Computed values

According to r²SCAN on r²SCAN+rVV10 geometries, a surface Ta atom (bonded to 5 N, and to F of the adsorbate; 0.5 Å below the adsorbate-free surface's top heavy atom; one of 3 alike) beside reacted hexafluorobutadiene (split into C4F2 (on N and Ta) and 4 × F (on Ta)) on distorted, bare (100) slab of cubic TaN (surface coverage 0.65 nm⁻²) (remark: the thin slab distorts; the surface is metastable, as it has a lower form; other products may be lower) has a Bader charge of Ta (ground state) of 2.18 e, a Bader charge of Ta (with the core hole, counting its charge) of 1.69 e and a range of the initial-state Ta 4f7/2 shifts over the like atoms (highest less lowest) of 0.18 eV.
According to HSE06, Pca2₁ ZrO$_2$ with 3.12% Al on cation sites and 1.56% F on anion sites (mechanically free, single Zr$_{31}$AlO$_{63}$F SQS, monodomain, long axis as 1, polarization as 3, sign of P taken from the fluorite reference) (remark: not checked against measurements) has an elastic constant C11 of 323 GPa, an elastic constant C22 of 396 GPa, an elastic constant C33 of 393 GPa, an elastic constant C23 of 131 GPa, an elastic constant C13 of 91 GPa and an elastic constant C12 of 123 GPa.
According to r²SCAN ΔSCF on HSE06 geometries, a Si atom (bonded to 3 N at 1.73 to 1.76 Å and 1 Si at 2.38 Å; 1.5 Å from the defect's centre; 2.7 Å into the amorphous Si4O5N2 from the interface) at an O vacancy (charge 0; 1.3 Å into the amorphous Si4O5N2 from the interface) in a stack of Si(001)–Si$_4$O$_5$N$_2$ interface (remark: atoms' shifts narrowly missed their lab check; one small model of the interface; the frozen core made Si's shifts 12% too large in test molecules; includes this model's interface dipole) has a core-level Si 2p binding-energy shift (relative to the mean line inside the Si without the defect) of 1.94 eV.
At the vdW-DF2 level, NO adsorbed on bare Pt(111) (coverage 0.94 per nm², intact) shows a shortest bond from adsorbate N to surface Pt of 2.14 Å.
According to PBE0-D3(BJ)//ωB97X-D3(BJ), the gas-phase dissociation Si(NMe2)2(NEtMe) → Si(NMe2)2 + NEtMe (remark: not checked against measurements) has a bond dissociation energy at 0 K of 2.01 eV.
According to transition-state theory on ωB97M-V//r²SCAN+rVV10, the reaction N-H* + Hf(OiPr)4 → N-Hf(OiPr)3* + iPrOH (Hf(OiPr)4 = tetraisopropoxohafnium) at a full inhibitor layer of acetylacetone (enol) (bound by Hacac + NH2* → C5H7O2* + NH3; 3.4 per nm²) on non-crystalline Si$_3$N$_4$ with 4.3 surface NH$_2$ and 4.3 surface NH per square nanometer (1.16 nm² supercell, gas pressure 10 Pa) (remark: not checked against measurements; crowded by its periodic images; from a constrained structure, not a true saddle; its edge-sharing tetrahedra may be unusually reactive; one patch of a glass that a learned potential made; the final products' energy is unknown; the slab has a lower form; with estimated vibrations) has a log10 of the net rate per site in s⁻¹, ignoring competing reactions (150 °C) of -52.1, a log10 of the net rate per site in s⁻¹, ignoring competing reactions (250 °C) of -43.3 and a log10 of the net rate per site in s⁻¹, ignoring competing reactions (350 °C) of -37.3.
At the scalar-relativistic ωB97M-V level, a pair of neutral S and Ni atoms in vacuum (lowest-energy state found, zero impact parameter, as a function of c.m. collision energy) (remark: not checked against measurements) shows a distance of closest approach (at 1000 eV) of 0.4742 Å and a distance of closest approach (at 3000 eV) of 0.3186 Å.
At the CCSD(T)//ωB97X-D3(BJ) level, the gas-phase ion-pair formation e⁻ + AlMe(iBu) → AlMe⁺ + iBu⁻ + e⁻ (remark: not checked against measurements) shows a thermochemical threshold energy at 0 K of 9.42 eV.
At the HSE06 level, a-Al$_2$O$_3$/a-In$_3$GaZn$_2$O$_8$ interface with a nearby oxygen vacancy (distance to interface 1 = 3.2 Å, in a-Al$_2$O$_3$, Al coordination number 3) (remark: one site in one model; one charge is only metastable; not converged with the cell's size; a lower structure may be missing; this method missed its lab check) shows a transition level above valence band of amorphous In3GaZn2O8 (+2/+1) of 4.43 eV, a transition level below conduction band of amorphous In3GaZn2O8 (+2/+1) of -2.17 eV, a transition level above valence band of amorphous Al2O3 (+2/+1) of 4.41 eV, a transition level below conduction band of amorphous Al2O3 (+2/+1) of 1.02 eV, a transition level above valence band of amorphous In3GaZn2O8 (+2/0) of 3.56 eV and a transition level below conduction band of amorphous In3GaZn2O8 (+2/0) of -1.30 eV.
According to rev-vdW-DF2, Mo((CH3)3CN)(N(CH3)2) adsorbed on Mo(111) has a shortest bond from adsorbate Mo to surface Mo of 2.51 Å, a shortest bond from adsorbate C to surface Mo of 2.69 Å, a shortest bond from adsorbate N to surface Mo of 2.10 Å, a longest C-C bond length within the adsorbate of 1.54 Å, a longest Mo-N bond length within the adsorbate of 2.14 Å and a C-N bond length within the adsorbate of 1.48 Å.
According to r²SCAN+rVV10, bis(cyclopentadienyl)ruthenium adsorbed on bare W(110) surface (in-plane cell area 1.13 nm²) (remark: crowded by its periodic images; the adsorbed molecule has a nearly broken bond) has a shortest distance from the molecule's Ru to the surface's W of 2.32 Å, a shortest distance from the molecule's C to the surface's W of 2.19 Å, an elongation of the molecule's most stretched Ru-C bond on adsorption of 83 % and a net Bader charge of the adsorbed molecule of -2.45 e.
At the HSE06 (partly with r²SCAN force constants) + T-matrix and Boltzmann transport level, the N$_{O}$ defect in beta-Ga$_2$O$_3$ [C2/m] (threefold-coordinated O site with two tetrahedral Ga neighbors, +1 charge state, N displaced off-site, free-carrier scattering neglected, directionally averaged) (remark: the same calculation in r2SCAN missed its lab check on dopants that give free carriers; the defect's scattering is probably a little low) shows a lattice thermal conductivity at 300 K (1e17 defects/cm³) of 16.2 W/(m K), a lattice thermal conductivity at 300 K (1e18 defects/cm³) of 16.2 W/(m K), a lattice thermal conductivity at 300 K (1e19 defects/cm³) of 16.1 W/(m K), a lattice thermal conductivity at 300 K (1e20 defects/cm³) of 14.7 W/(m K) and a lattice thermal conductivity at 300 K (1e21 defects/cm³) of 10.2 W/(m K).
According to harmonic transition-state theory on rev-vdW-DF2, the reaction CH3CH2CH3* → CH3CHCH3* + H* on N/Ti-terminated TiN(100) (remark: this method missed its lab check on barriers) has a log10 of the forward rate constant in s⁻¹ (200 °C) of -2.6, a log10 of the forward rate constant in s⁻¹ (300 °C) of -0.1, a log10 of the forward rate constant in s⁻¹ (400 °C) of 1.6, a log10 of the backward rate constant in s⁻¹ (300 °C, per site at unit coverages) of 8.9 and a log10 of the reaction probability per collision from the gas (300 °C) of -12.7.
According to r2SCAN, an O atom (neighbours Ga at 1.87 Å (which has 3 O), Zn at 2.02 Å (4 O), In at 2.22 Å (5 O), In at 2.31 Å (6 O); 2.91 Å from the defect) at interstitial H (charge -1; as H on metal; nearest metals Ga at 1.5 Å, In at 2.3 Å, In at 2.9 Å, In at 3.1 Å and In at 3.3 Å) in amorphous InGaZnO_x (In/Ga/Zn molar ratio 2/1/1) (remark: not checked against measurements; a learned potential made the glass; usually not the lowest form at this charge; includes a lasting rearrangement of the glass; without the cell's charged background, about 0.2 eV higher per unit of positive charge; with the core hole its sign may differ) has an initial-state O 1s binding-energy shift (relative to its element's mean in the defect-free film) of 0.59 eV and an initial-state O 1s binding-energy shift (relative to the same atom without the defect) of 0.62 eV.
According to r²SCAN+rVV10, polar o-HfO$_2$ with 12.5% of the cations replaced by Ti ((001)-oriented film at +2% biaxial strain, single Hf$_{28}$Ti$_4$O$_{64}$ special quasirandom structure) (remark: not checked against measurements) has a lattice constant a of 5.316 Å, a lattice constant b of 5.077 Å and a lattice constant c of 4.978 Å.
At the LAK with a full core hole on r²SCAN geometries level, an O atom (neighbours Zn at 1.89 Å (which has 4 O), Zn at 2.02 Å (4 O), In at 2.10 Å (6 O), Zn at 2.14 Å (4 O)) in amorphous In-Zn oxide (In:Zn = 1:3) (defect-free, quenched sample 1, 1 eV broadening, energy scale calibrated to ZnO's measured peak) (remark: not checked against measurements; a learned potential made the glass) shows a peak cross-section of the O K-edge absorption (1st of 3 peaks) of 1.25 Mb, a peak cross-section of the O K-edge absorption (2nd of 3 peaks) of 0.75 Mb and a peak cross-section of the O K-edge absorption (3rd of 3 peaks) of 0.48 Mb.